crystal  symmetry  system  method  result  measured
Al4Pt2Co  R-3m, #166  (0001)-plane biaxial strain: +1.2%  PBEsol  lowest zone-center optical phonon frequency (negative if imaginary) 75.48 cm-1  -
ordered ZnSe0.5Te0.5  P3m1, #156  -  HISS+SOC  electron effective mass 0.15 m₀  -
ZrHf3CN3  P4/mmm, #123  -  MACE-MPA-0 (machine-learned potential)  lowest zone-center optical phonon frequency (negative if imaginary) 90.42 cm-1  -
L21 GaMnCo2  -  -  MS-PBEl  net spin moment 1.03 μ_B/atom  saturation moment per atom 1.01 μB (L21, spontaneous magnetisation at 4.2 or 5 K)
Pt2TaSSe5  P3m1, #156  under 1 GPa pressure  r2SCAN+D3(BJ)  ΔV/V -2.849 %  -
Ca2BaO3  Immm, #71  -  Hartree-Fock+SOC  B0 93 GPa  -
ordered MgBr0.25Cl0.25I1.5  Cm, #8  -  HSE06+D3  average nearest-neighbor distance around Br (CN = 3) 2.723 Å; average nearest-neighbor distance around Cl (CN = 3) 2.584 Å  -
ordered AlP0.4As0.6  I-4m2, #119  -  PBEsol  static dielectric constant 11.1  -